Computed values

Formula  Space group  System  Method  a-axis lattice constant [angstrom]  Length of lattice vector c [angstrom]  Mass density [g/cc]  Mean nearest-neighbour distance [angstrom]  Shortest O–neighbor distance in the first coordination shell [angstrom]  Maximum first-shell O–neighbour separation r$_{max}$ [angstrom]
MgY2O4  I4/mmm  at 2 GPa  r²SCAN  3.745  11.74  5.368  2.023  1.873  2.151